Calculated properties

According to PBEsol, NiAl2 [#12] (under biaxial strain of -0.75% in the (001) plane) has a density of states N(E) averaged over approximately E_F ± 0.2 eV of 0.336 states/eV per atom, a total energy per atom referenced to zero strain of 1.103 meV/atom and a ⟨σ_∥⟩ (tension positive) of -1.748 GPa.
According to PBEsol, V2FeSi [Fm-3m] (remark: not the ground state) has a density of states N(E) averaged over approximately E_F ± 0.2 eV of 1.182 states/eV per atom, an average Fermi velocity of 2.525 10⁵ m/s, a spin polarization near the Fermi level of 10.61 % and a largest atomic spin magnetic moment of 2.013 Bohr magnetons.
According to LDA, AuCu [#38] has a density of states N(E) averaged over approximately E_F ± 0.2 eV of 0.245 states/eV per atom and an average Fermi velocity of 11.82 10⁵ m/s.
According to RPBE, TiCoGe [#189] (remark: doubtful: the average over energy may be far from the value at the Fermi level itself, and can even change the other way) has a density of states N(E) averaged over approximately E_F ± 0.2 eV of 0.813 states/eV per atom and a spin polarization near the Fermi level of 10.78 %.
According to rev-vdW-DF2, TiSn2Se6 [#148] has a density of states N(E) averaged over approximately E_F ± 0.2 eV of 0.473 states/eV per atom.
According to r²SCAN, PdNi3Si4 [#6] (ε_[001] = +2.4%, uniaxial) has a density of states N(E) averaged over approximately E_F ± 0.2 eV of 0.299 states/eV per atom, a total energy per atom referenced to zero strain of 3.376 meV/atom and a uniaxial stress σ (positive in tension) of 3.800 GPa.
According to PBEsol, RuBiO3 [#221] has a density of states N(E) averaged over approximately E_F ± 0.2 eV of 0.739 states/eV per atom, a spin polarization near the Fermi level of -36.91 % and a largest atomic spin magnetic moment of 0.639 Bohr magnetons.
According to LAK, NiAs-type AuSn has a density of states N(E) averaged over approximately E_F ± 0.2 eV of 0.309 states/eV per atom and an average Fermi velocity of 11.87 10⁵ m/s.